{"formula": "cubic Li2YAg", "sg": "F-43m, no. 216", "xc": "r2SCAN", "volume per atom [A^3/atom]": 21}